delta-hafnium mononitride, (001) facet, 9.1 Å film | DFT (PBE) | N(E) within ~0.2 eV of EF 0.450 states/eV per atom
zinc(II) oxide (ZnO), (110) surface slab, about 9 Å thick, with Ni for the outermost Zn | DFT (LDA) | N(E) within ~0.2 eV of EF 0.405 states/eV per atom | spin polarisation of the electronic states near the Fermi level -93.14 % | highest spin moment of any atom 1.441 Bohr magnetons
MgAl (R-3m, #166) | PBE+D3(BJ) | N(E) within ~0.2 eV of EF 0.415 states/eV per atom | average band velocity magnitude at EF 11.79 10⁵ m/s
CoCu2, (0001) surface slab, about 13 Å thick ({111} on the underlying cubic axes) | rVV10 | N(E) within ~0.2 eV of EF 0.842 states/eV per atom | spin polarisation of the electronic states near the Fermi level -57.67 % | highest spin moment of any atom 1.595 Bohr magnetons
CaSiGe (R3m, #160), (11-20) facet, 11.7 Å film | DFT (LDA) | N(E) within ~0.2 eV of EF 0.277 states/eV per atom
NiAs-type SnCu, (10-10) facet, 3.6 Å film | DFT (LDA) | N(E) within ~0.2 eV of EF 0.512 states/eV per atom
MoFe2B4 (Immm), (001) surface, 12.5 Å film | DFT (r2SCAN) | N(E) within ~0.2 eV of EF 0.356 states/eV per atom | spin polarisation of the electronic states near the Fermi level -38.89 % | highest spin moment of any atom 2.094 Bohr magnetons
ZrNb3C4 (R-3m, #166), (11-20) facet, 6.4 Å film | DFT (PBEsol) | N(E) within ~0.2 eV of EF 0.415 states/eV per atom
cubic copper diselenide, (110) facet, 6.6 Å film | DFT (PBE) | N(E) within ~0.2 eV of EF 0.582 states/eV per atom
TiSnSe4 (P2/m, #10), atomically thin sheet, 2 layers | DFT (PBEsol) | N(E) within ~0.2 eV of EF 0.224 states/eV per atom
CdIn (P4/nmm), (110) surface, 6.7 Å film | DFT (PBEsol) (remark: doubtful: the k-mesh, or the interpolation on it, may be too coarse) | N(E) within ~0.2 eV of EF 0.394 states/eV per atom
cobalt metal (Co), (0001) surface slab, about 8 Å thick, with Ir for the outermost Co | DFT (PBE) | N(E) within ~0.2 eV of EF 1.098 states/eV per atom | spin polarisation of the electronic states near the Fermi level -9.05 % | highest spin moment of any atom 1.709 Bohr magnetons